Simulation summary

r2SCAN run on amorphous indium gallium zinc oxide with an atomic ratio of In:Ga:Zn = 4:1:1, In atom (bonded to 5 O; 3.80 Å from the defect) at an O vacancy (charge 0; the missing O was bonded to 1 In, 1 Ga and 2 Zn; nearest metals Ga at 1.6 Å, In at 1.7 Å, Zn at 2.4 Å, Zn at 2.5 Å and Zn at 3.5 Å) (remark: such values missed their lab check, which had only other elements; a learned potential made the glass) finished: nuclear quadrupole interaction constant C_Q(¹¹⁵In) = 60 MHz, ηQ = 0.46
B3LYP-D4/C-PCM with no outer waters run on aqueous [Hf(NO3)(OH)(H2O)5]²⁺, dodecahedral, singlet, ligand bound by 2 O; ligand, in any protonation state: nitrate finished: O–H distance for the bond involving the most positive hydrogen atom = 0.972 angstrom, E_ZPE = 403.2 kJ mol⁻¹, CN_Hf = 8
B2GP-PLYP-D3(BJ)//ωB97X-D3(BJ) run on dissociative attachment (e + AgCl → Ag⁻ + Cl, gas phase) (remark: not checked against measurements) finished: thermochemical reaction threshold ΔE(0 K) = 1.93 eV
HSE06 on r2SCAN geometries run on a-InGaZnO4 model prepared by cooling at 3 K/ps, O atom (neighbours Zn at 1.90 Å (which has 3 O), In at 2.19 Å (5 O), Zn at 2.22 Å (5 O), In at 2.25 Å (6 O); 3.28 Å from the defect) at an O vacancy (charge +1; the missing O was bonded to 2 In, 1 Ga and 1 Zn; nearest metals Zn at 1.8 Å, In at 2.0 Å, Ga at 2.1 Å, In at 3.1 Å and Ga at 3.6 Å) (remark: a learned potential made the glass; it may ionize in a larger cell; this form is never the stable one in HSE06) finished: s contribution to the local spin moment in the PAW sphere = 0.004 electrons, p contribution to the atom's net spin in its projector augmented-wave (PAW) sphere = 0.035 electrons
r2SCAN-D4//ωB97X-D3(BJ) run on the gas-phase dissociative electron attachment e⁻ + C2F5 → CF3CF + F⁻, parent molecule: pentafluoroethyl radical (remark: not checked against measurements) finished: thermochemical reaction threshold ΔE(0 K) = 1.86 eV
rev-vdW-DF2 run on BHF* → BH* + F* on Rh(211) (remark: this method missed its lab check; a lower path, on which other bonds change too, may exist) finished: activation energy (Ea) relative to the adsorbed reactant state = 0.88 eV
DD-PBE0 on HSE06 geometries run on alpha-alumina (R-3c, No. 167), substitutional iron impurity at the aluminum site, charge 0, spin 5/2, about C3 symmetry, nucleus: Al with 6 O at 1.86 to 1.97 Å, 2.71 Å from the atom with the most spin (remark: the isotropic part lacks core polarization) finished: ²⁷Al Fermi contact coupling A_iso = -0.21 MHz, ²⁷Al anisotropic hyperfine constant b (A∥ = a + 2b) = 0.90 MHz
ωB97X-D3(BJ) run on gaseous SiF, name: fluorosilylidyne radical finished: distance between the silicon and fluorine atoms = 1.616 angstrom
PBE0-D3(BJ) run on the gas-phase reaction CHCCHCCF2 → CHCCCCF2 + H finished: ΔH_298K of reaction = 319.5 kJ mol⁻¹, reaction entropy change, ΔSr, at 298 K and 1 bar = 117 J/(mol K)
HISS run on an N vacancy near the interface of Si3N4 on the polar faces of GaN, 1.2 Å into the amorphous Si3N4 from interface 1, the Ga face, (0001), of GaN against Si3N4, at a site bonded to 1 Ga + 2 Si (remark: one site in one model; a metastable level in HSE06; the same calculation in HSE06 missed its lab check) finished: thermodynamic charge-state transition energy (+3/+2) from the valence band top of GaN = 1.60 eV
r2SCAN run on nitrogen substituting for oxygen in amorphous indium zinc oxide with In:Zn = 1:5, at an O site originally bonded to Zn at 2.08 Å, Zn at 2.08 Å, In at 2.20 Å, In at 2.31 Å, Fermi level at the conduction band minimum, against ½N2 and ½O2 (remark: a learned potential made the glass; not checked against measurements, and a related check on crystals missed; one site in one model) finished: energy of formation for charge state +1 = 5.10 eV, energy of formation for charge state -1 = 4.11 eV
r2SCAN with a full core hole run on amorphous In-Ga-Zn oxide (In:Ga:Zn = 2:1:2), O atom (neighbours Ga at 1.90 Å (which has 4 O), Zn at 1.99 Å (4 O), In at 2.23 Å (6 O), In at 2.27 Å (5 O)), defect-free, quenched sample 4, rearranged to a lower form, 1 eV broadening, energy scale calibrated to ZnO's measured peak (remark: not checked against measurements; a learned potential made the glass) finished: O K-edge XANES peak height (absolute cross section, peak 1 of 2) = 1.01 Mb, O K-edge XANES peak height (absolute cross section, 2nd of 2 peaks) = 1.13 Mb
r2SCAN-D4//ωB97X-D3(BJ) run on precursor complex in the gas-phase ligand metathesis of MoOCl3 with SiH(CH3)3 giving MoH(O)Cl2 and SiCl(CH3)3, doublet (remark: not checked against measurements) finished: enthalpy at 298 K with respect to the infinitely separated reactants = -49.1 kJ mol⁻¹
r2SCAN with HSE06 band edges run on diamond cubic Si (Fd-3m), N on Si's site, in the growth that favours it most, with chemical potentials relative to the elements of -2.23 eV for N and 0 eV for Si (remark: not checked against measurements) finished: formation energy (charge 0, Fermi level at VBM) = 3.82 eV, formation energy (charge -1, Fermi level at VBM) = 4.78 eV, midgap formation energy = 3.82 eV
optB88-vdW//rev-vdW-DF2 run on dissociation of adsorbed AlBr2Cl into AlBr2* and Cl* on Al-terminated Al3Ti(110) (remark: the same calculation in rev-vdW-DF2 missed its lab check) finished: activation energy (Ea) relative to the adsorbed reactant state = 0.20 eV, ETS relative to the gas-phase reactant = -1.94 eV
HSE06 ΔSCF on r2SCAN+rVV10 geometries run on β-Si3N4(0001) termination carrying 6.0 NH2 + 6.0 NH per nm², O atom (in CH3O3S, which has no bond to the surface; bonded to S; accepting an H bond from N; one of 3 alike) of reacted MeSO3H (split into CH3O3S (with no bond to the surface) and H (on N)), coverage 0.67 per nm² (remark: not checked against measurements; other products may be lower) finished: core-level shift (CLS) of O 1s with respect to O bound to S in the free methanesulfonic acid molecule = -3.13 eV
LC-ωPBE-D3(BJ)/SMD//B3LYP-D4 with no outer waters run on aqueous conversion of [Co(C2H7O7P2)(H2O)4]⁺ (octahedral, quartet, ligand bound by 2 phosphoryl O, protonated at alcohol O and phosphoryl O ×3) to [Co(C2H7O7P2)(H2O)5]⁺ (octahedral, quartet, ligand bound by 1 phosphoryl O, protonated at alcohol O and phosphoryl O ×3), balanced by liquid water; ligand, in any protonation state: 1-hydroxyethane-1,1-diphosphonate (remark: not checked against measurements) finished: standard Gibbs energy change at 25 °C = 5.5 kJ mol⁻¹
HSE06 on r2SCAN+rVV10 geometries run on free-standing (011) slab of polar orthorhombic (Pca21) HfO2 with 8 cation layers, polar axis c, with 1 × (O replaced by N on the positive face and H⁺ added on the negative face) per 37 Å² cell (remark: not checked against measurements; sensitive to the arrangement of H) finished: vacuum level difference between the polar faces (positive minus negative) = 0.34 eV
rev-vdW-DF2 run on OH-terminated amorphous SiO2 (4.1 OH nm⁻²), band of the rock of CH3 bonded to N (mixed with the bend of OH bonded to Si; umbrella of CH3 bonded to Si; the higher in wavenumber of 2 such; 2 modes per cell) at the reacting site after the step O-H* + SiMe3(NMe2) → O-SiMe2(NMe2)* + CH4, 1.5 nm² cell (remark: not checked against measurements; one small patch, and a learned potential made the glass; the product may have lower forms) finished: infrared intensity I⊥ (per cell, field perpendicular to the surface plane) = 33 km/mol
CCSD(T)//ωB97X-D3(BJ) run on electron-impact ion-pair formation from gas-phase RhOF2 giving RhF2⁺ and O⁻ (remark: not checked against measurements; some of this molecule's thresholds have a large triples correction) finished: thermochemical reaction threshold ΔE(0 K) = 12.70 eV
ωB97M-V/SMD//B3LYP-D4 run on the aqueous cleavage of the Si-N bond of Si(NH2)3-NHSi(CH3)3 (a cluster model of SiCN) by acid hydrolysis with H3O⁺, 3 further explicit waters, etchant at 1 mol/L, associative path (remark: this method missed its lab check; the change with temperature is unreliable; probably overstates the barrier, as another protonated group would leave first; ωB97M-V's Si-N barriers are far below those from measured etch rates) finished: ΔG‡ at 80 °C (maximum rise in G from the reactants or any prior minimum) = 58.8 kJ mol⁻¹, per-bond log10 TST rate (rate in s⁻¹) for 1 M etchant at T = 80 °C = 4.2, ΔG‡ at 160 °C (maximum rise in G from the reactants or any prior minimum) = 61.1 kJ mol⁻¹, per-bond log10 TST rate (rate in s⁻¹) for 1 M etchant at T = 160 °C = 5.6
r2SCAN run on HfO2 in the monoclinic P21/c phase with cation-site fractions of 3.12% Y and 3.12% Sc and a compensating O-site vacancy fraction of 1.56%, stress-free, one quasi-random Hf30YScO63 cell finished: mean static dielectric constant at fixed strain = 17.4, smallest principal static relative permittivity, strain-clamped = 14.7, middle eigenvalue of the static dielectric tensor at fixed strain = 18.1, largest principal static relative permittivity ε^S = 19.5
HSE06 ΔSCF on r2SCAN+rVV10 geometries run on bare AlN (10-10) substrate, C atom (in C2H6N; bonded to 3 H and N; C-N 1.44 Å) of the adsorbed product of the step Hf(NMe2)4 → Hf(NMe2)3* + NMe2*, coverage 1.08 per nm² (remark: not checked against measurements; the product may have lower forms) finished: C 1s CLS vs. the C site with one N and 3 H as bonded neighbours in gas-phase TDMAHf = -0.56 eV
r2SCAN run on MoP (P-6m2), Cu on Mo's site, rich limits set by the pure elements or spontaneous vacancies, ignoring other compounds (remark: not checked against measurements) finished: Cu impurity formation energy in the Mo-rich limit, referenced to bulk Cu = 2.44 eV, Cu impurity formation energy in the P-rich limit, referenced to bulk Cu = 1.03 eV
RPBE//rev-vdW-DF2 run on chlorine adatom on Si-terminated IrSi(011) (axes chosen so that b < a < c) (remark: the same calculation in rev-vdW-DF2 missed its lab check on binding energies) finished: harmonic free energy of adsorption at 10 Pa and 200 °C = -2.31 eV, harmonic free energy of adsorption at 10 Pa and 300 °C = -2.11 eV, harmonic free energy of adsorption at 10 Pa and 400 °C = -1.91 eV
TASK on r2SCAN geometries run on crystalline Si3Ge (P-4m2) with 7.5×10²⁰ cm⁻³ of Sn impurities at 2.08% Si-site occupancy, ordered alloy, periodic array of neutral dopants, site beside 2 Si and 2 Ge, at the undoped r2SCAN lattice, site symmetry mm2, no spin-orbit coupling (remark: not checked against measurements; another form is close in energy, and other methods may prefer it) finished: impurity potential seen by electrons 0.21 eV from EC at a crystal momentum transfer of 0.57 Å⁻¹ (rms matrix element × V_cell) = 31 eV Å³
HSE06 run on wurtzite GaN co-doped with Zn (16.7% of cation sites) and Zr (16.7% of cation sites), stress-free, one quasi-random Ga32Zn8Zr8N48 cell (remark: this method missed its lab check) finished: theoretical bandgap (counting any defect levels) = 2.61 eV
RPBE ΔSCF on r2SCAN+rVV10 geometries run on clean c-TaN(100) with a distorted structure, surface Ta atom (bonded to 4 N, and to N of the adsorbate; 0.6 Å below the adsorbate-free surface's top heavy atom) beside reacted trisilylamine (split into SiH2 (on N and Ta), 3 × H (on Ta) and H4NSi2 (on N and Ta)), coverage 0.65 per nm² (remark: its lab check passed, but had no case like this; the thin slab distorts; the surface is metastable, as it has a lower form; the slab is probably too thin, so it may be 0.4 eV off; other products may be lower) finished: XPS chemical shift of Ta 4f7/2 from the substrate component = -0.44 eV
PBE0-D3(BJ)/SMD//B3LYP-D4 with 12 explicit outer waters run on dissociation step [Pb(NO3)(H2O)4]⁺ = [Pb(NO3)(OH)(H2O)3] + H⁺ (aqueous), ligand, in any protonation state: nitrate (remark: the same calculation in ωB97M-V/SMD missed its lab check; the method's mean absolute error on like measurements is 2.2 log units) finished: ionisation constant pKa at 25 °C = 3.4
r2SCAN run on AuGaMg (P-62m, No. 189), r2SCAN structure finished: ρλ along the a axis at constant λ = 15.6 ×10⁻¹⁶ Ω m², ρ₀λ product along c (constant mean free path approximation) = 12.0 ×10⁻¹⁶ Ω m², resistivity × mean free path (constant MFP, based on direction-averaged conductivity) = 14.2 ×10⁻¹⁶ Ω m²
r2SCAN + Boltzmann transport with a constant mean free path run on LuAu4 (I4/m), r2SCAN structure (remark: this method missed its lab check) finished: ordinary RH at 295 K (H ∥ a, low-field limit, negative if electron-like) = 3.60 ×10⁻¹⁰ m³/C, ordinary part of the weak-field Hall coefficient at 295 K for H//c (RH < 0 if electron-like) = -0.343 ×10⁻¹⁰ m³/C, orientation-averaged normal Hall coefficient at 295 K (low field, negative for n-type conduction) = 2.29 ×10⁻¹⁰ m³/C
ωB97M-V//ωB97X-D3(BJ) run on gaseous Ti(NMe2)2(OH), name: bis(dimethylamido)(hydroxo)titanium finished: proportion of Ti 3d character in the vertically ionised molecular orbital = 77 %, proportion of Ti 4s character in the vertically ionised molecular orbital = 16 %, r_rms (ionized orbital, vertical ionization) = 1.3 angstrom